crystal; space group; theory; magnetization M [μB per atom]
graphite fluoride (CF); #164; r2SCAN+rVV10; 0.00
YPdAgGe2; I-4m2; r2SCAN; 0.00